First-principles data

Crystal	Symmetry	System	Method	Remark	Result
BaCrS₃	P6₃/mmc, #194	(10-10) slab, 22.8 Å slab	DFT (r2SCAN)	doubtful: it includes the strain energy of another functional's geometry	surface energy 0.29 J m-2
In₆Sn	R-3, #148	substitutional Cd on the Sn site (Cd_Sn), 1 out of 5	DFT-PBEsol	-	mean density of states in a window of roughly ±0.4 eV centred on EF 0.510 states/eV per atom
MgSnP₂O₈	C2/m, #12	substitutional Ga on the Sn site (Ga_Sn), 1 out of 4	HSEsol	-	calculated width of the largest electronic gap close to EF 4.580 eV; calculated HOMO-LUMO energy gap ΔEHL 0.000 eV; net spin magnetization integrated over the cell 1 μ_B; maximum site-projected spin moment 0.100 μ_B
Sr₂Pd₃AgBi₄	P-4m2, #115	-	vdW-DF2	-	mean density of states in a window of roughly ±0.4 eV centred on EF 0.440 states/eV per atom